Calculated properties

When a neutral Ca atom on Ga's site in H-covered GaN(000-1) surface (H on 3 of every 4 surface atoms, 1.05 nm² slab cell) is calculated with RPBE//r2SCAN+rVV10 (remark: r2SCAN+rVV10 missed its lab check; includes a rearrangement of the surface; may include the trapping of the dopant's carrier; the polar slab has an unscreened field), the segregation energy to the 4th atomic layer from the 6th (negative = energetically favored) is -0.16 eV.